crystal; symmetry; case; method; remark; substitution energy [eV]
MgAgAs-type ScAuSn; -; point defect Bi_{Sn}, 1 in 8; PET-OMat-S (machine-learned potential); -; 0.80
TiMo2TaS8; Pmm2; As substituting for S (next to 1 Mo and 2 Ti), 1 in 32; r2SCAN+D3(BJ); -; 2.20
ordered Ga0.25Al0.75Sb; R3m; point defect In_{Ga}, 1 in 4; DFT (LDA); doubtful: it includes the strain energy of another functional's geometry; 0.15
ordered Ga1.5Al0.5O3; Cm; point defect In_{Ga} (site 3 of 3), 1 in 9; PET-OMat-S (machine-learned potential); -; 1.53
Sc3AlN4; R-3m; Ge substituting for Al, 1 in 4; DFT-PBE; doubtful: it includes the strain energy of another functional's geometry; 3.26
MoN; P63/mmc; W substituting for Mo (site 2 of 2), 1 in 16; WC; doubtful: it includes the strain energy of another functional's geometry; 0.53
InAlO3; R3c; point defect Si_{Al}, 1 in 8; PET-OMat-S (machine-learned potential); -; 2.15
TaMoS4; P-6m2; Cr substituting for Mo, under +1% of biaxial strain in the (0001) plane, 1 in 4; DFT-PBE; doubtful: it includes the strain energy of another functional's geometry; 1.01
ordered In0.5Ga0.5P0.5As0.5; P3m1; point defect Hg_{In} (next to 3 As and 1 P), 1 in 8; DFT (r2SCAN); doubtful: it includes the strain energy of another functional's geometry; 1.35
BiSb3Se3Te3; P1; point defect Pb_{Sb} (next to 2 Se and 4 Te), 1 in 9; PBE+D3(BJ); doubtful; -0.29
B6P5As; Cm; Si substituting for P (site 4 of 5), 1 in 15; DFT-PBEsol; doubtful; 1.62
ordered PbZr0.5Ti0.5O3; P4mm; point defect Sb_{Pb} (site 2 of 2), 1 in 6; DFT (LDA); doubtful: it includes the strain energy of another functional's geometry; 1.49
Bi2SbSe3; P-3m1; point defect Pb_{Sb}, 1 in 4; DFT-PBEsol; -; -0.70
1T-PtSe2; P-3m1; As substituting for Se, under +1.6% of biaxial strain in the (0001) plane, 1 in 18; DFT (LDA); doubtful: it includes the strain energy of another functional's geometry; 0.10
B2 YZn; Pm-3m; point defect Hg_{Zn}, 1 in 16; SCAN; doubtful: it includes the strain energy of another functional's geometry; -0.71
WSiC2; R3m; B substituting for Si, 1 in 7; DFT-PBEsol; -; 1.19
TaSiC2; P3m1; point defect As_{C} (next to 3 Si and 1 Ta), 1 in 18; DFT-PBEsol; doubtful: it includes the strain energy of another functional's geometry; 0.05
pyrite-type PtSb2; Pa-3; Sn substituting for Sb, 1 in 16; DFT-PBE; -; 0.22
BAs (boron arsenide); -; point defect Ge_{As} in a sheet, 1 in 16; MACE-MPA-0 (machine-learned potential); -; 0.84
ordered In0.75Ga0.25P; Amm2; point defect Se_{P} (next to 2 Ga and 2 In), under +2.25% of biaxial strain in the (001) plane, 1 in 16; DFT (LDA); doubtful: it includes the strain energy of another functional's geometry; 0.01
HfOS (hafnium oxysulfide); P213; point defect As_{S}, 1 in 8; revPBE; doubtful: it includes the strain energy of another functional's geometry; 3.09
wurtzite aluminum nitride; -; point defect Ga_{Al}, 1 in 24; DFT-PBEsol; doubtful: it includes the strain energy of another functional's geometry; 1.79
In2CS; R3m; Si substituting for In (4-fold site), 1 in 26; DFT (r2SCAN); doubtful; 0.61
ScGe2NbO8; I-4; point defect Sb_{Ge} (site 1 of 2), 1 in 4; DFT-PBEsol; doubtful; 2.20